When tetrakis(dimethylamido)hafnium adsorbed on methyl-terminated amorphous SiO<sub>2</sub> with residual OH (2.8 Si-CH<sub>3</sub> and 1.4 OH per nm²), a model of SiOCH (1.45 nm² periodic slab model) is calculated with transition-state theory on rev-vdW-DF2//r2SCAN+rVV10 (remark: not checked against measurements; one patch of a glass that a learned potential made; the slab may have a lower form), the common logarithm of k<sub>des</sub> in s⁻¹ for the molecularly adsorbed species leaving intact at 150 °C is 12.1.